First-principles data

With r2SCAN+rVV10, we obtain for fcc palladium(100)/tetragonal Sr2ZnN2(001) a minimum atom–atom distance between film and substrate of 2.14 Å and an interface dipole of 3.65 eV.